Computed values

With a collision-limit estimate on CCSD(T)//PBE0-D3(BJ), we obtain for the gas-phase reaction MnCp(C2Me2)(CO)2 → MnCp(CO)2 + butyne (C2Me2: 2-butyne, butyne: 2-butyne) (remark: not checked against measurements; a ground state's spin is unsure) a maximum possible log10 k∞ at 200 °C, k∞ in s⁻¹ of 3.3, a maximum possible log10 k∞ at 300 °C, k∞ in s⁻¹ of 6.2 and a maximum possible log10 k∞ at 400 °C, k∞ in s⁻¹ of 8.2. With r2SCAN with a full core hole, we obtain for an O atom (of a hydroxyl; neighbours Zn at 2.02 Å (which has 4 O), Zn at 2.05 Å (4 O), In at 2.30 Å (6 O); H at 0.993 Å; 0.99 Å from the defect) at interstitial H (charge +1; as a hydroxyl; nearest metals Zn at 2.3 Å, Zn at 2.4 Å, In at 2.7 Å, In at 2.8 Å and Ga at 2.9 Å) in amorphous multicomponent oxide with In, Ga and Zn cations in a mole ratio of 4:2:3 (broadened by 1 eV, energy scale aligned to the experimental peak of ZnO) (remark: not checked against measurements; a learned potential made the glass; the structure isn't a minimum in HSE06; includes a lasting rearrangement of the glass) a maximum cross section σ_max of the sole O K-edge absorption peak of 1.18 Mb. Calculations on Ca-Ta co-doped h-BN-like GaN (33.3% Ca, 16.7% Ta of cation sites), constrained to be planar (stress-free, Ga24Ca16Ta8N48 SQS supercell, one configuration) with PBEsol (remark: not checked against measurements) yield an energy above the wurtzite phase of 92.9 meV per formula unit. Calculations on splitting of CCHCC* into co-products CHC* and C2* on the (110) face of tungsten with RPBE//rev-vdW-DF2 yield an activation energy from the adsorbed reactant of 0.33 eV.